First-principles data

vacancy-ordered double perovskite Rb2TeCl6 (Fm-3m)
functional: DFT (r2SCAN)
magnetic moment per atom: 0.00 μB per atom

inverse perovskite La3SnN
functional: DFT (r2SCAN)
magnetic moment per atom: 0.00 μB per atom

hexagonal Sc2O2S (P6_3/mmc)
functional: DFT (r2SCAN)
magnetic moment per atom: 0.00 μB per atom

cubic ScSBr (F-43m)
functional: DFT-PBEsol
magnetic moment per atom: 0.00 μB per atom

monoclinic SnGeSeS (P2_1/m)
functional: r2SCAN+rVV10
magnetic moment per atom: 0.00 μB per atom

triclinic Pb2LaF7 (P1)
functional: DFT (r2SCAN)
magnetic moment per atom: 0.00 μB per atom

triclinic Ni17Ag6Ge3 (P-1)
functional: DFT (r2SCAN)
remark: the magnetic order is undecided
magnetic moment per atom: 0.26 μB per atom

tetragonal TiAuAl2 (P4/mmm)
functional: DFT-PBEsol
magnetic moment per atom: 0.00 μB per atom

tetragonal Ca2ZnO2Cl2 (I4/mmm)
functional: r2SCAN+rVV10
magnetic moment per atom: 0.00 μB per atom

hexagonal BaSn3O4 (P-62c)
functional: DFT (r2SCAN)
magnetic moment per atom: 0.00 μB per atom

cubic Ca7Ag4Si4 (P-43m)
functional: DFT (r2SCAN)
magnetic moment per atom: 0.00 μB per atom

tetragonal Ca2ThZrSb2 (P-4m2)
functional: DFT (r2SCAN)
magnetic moment per atom: 0.00 μB per atom

orthorhombic HfNF (Fddd)
functional: DFT (r2SCAN)
magnetic moment per atom: 0.00 μB per atom

tetragonal Be5CN2 (I-4m2)
functional: DFT (r2SCAN)
magnetic moment per atom: 0.00 μB per atom

orthorhombic BaSr3CaPt5 (Cmcm)
functional: r2SCAN+rVV10
magnetic moment per atom: 0.00 μB per atom

rhombohedral Ca2CuO2Cl (R-3m)
functional: DFT (r2SCAN)
magnetic moment per atom: 0.00 μB per atom